First-principles data

crystal & case & method & remark & segregation energy from the same defect in bulk IrAl (negative if bound) [eV] \\
\hline
diffusion of the Ir vacancy along the Σ3 (112)[1-10] symmetric tilt grain boundary in CsCl-type IrAl & - & GGA-PBEsol & not checked against measurements & 0.22 \\
diffusion of the Al self-interstitial along the coincidence interface of IrAl(110) with Ta-terminated WC-type TaN(0001) & matched at 9:16 surface cells, rotated by 5.9°, TaN strained by -0.4% and -4.2% & RPBE & the same calculation in r2SCAN missed its lab check; an idealized interface & -3.68 \\